Calculated properties

Q: What does HSE06 give for HgZn5S5Se (space group P3m1, no. 156)?
A: The theoretical smallest direct gap is 2.106 eV and the hole mass (harmonic mean over directions) is 0.542 m_e.